DFT results

According to r²SCAN, Au4KSn2 in I-4c2 has a CIE 1976 lightness of 76, an a* coordinate in CIELAB color space of 2, a colour coordinate b* of -5 and a C* of 5.
According to r²SCAN, Fe6ZnInN2 in R-3m has a CIE 1976 lightness of 72, an a* coordinate in CIELAB color space of -2, a colour coordinate b* of 1 and a C* of 2.
According to r2SCAN+rVV10, BiInY in I4/mmm has a CIE 1976 lightness of 78, an a* coordinate in CIELAB color space of 3, a colour coordinate b* of 3 and a C* of 4.
According to r²SCAN, BaIn2LaSn2 in P-3m1 has a CIE 1976 lightness of 74, an a* coordinate in CIELAB color space of 0.00, a colour coordinate b* of -1 and a C* of 1.